According to DFT-PBEsol, grain boundary diffusion of Al along the Σ3(111)[11̄0] symmetric tilt boundary of fcc Cu (remark: the same calculation in r2SCAN missed its lab check) has an Em of the Al–vacancy complex on Cu sites, ∥ [11̄0] of 0.79 eV and an Em of the Al–vacancy complex on Cu sites, ∥ [112̄] of 0.79 eV.
At the DFT-PBEsol level, Al diffusion along the coincidence interface of Cu(111) with Ta-terminated WC-type TaN(0001) (matched at 4:3 surface cells, rotated by 30°, TaN strained by -0.6% and -0.6%) (remark: the same calculation in r2SCAN missed its lab check; an idealized interface) shows an Em of the Al–vacancy complex on Cu sites, ∥ [1̄01] of 0.57 eV and an Em of the Al–vacancy complex on Cu sites, ∥ [12̄1] of 0.57 eV.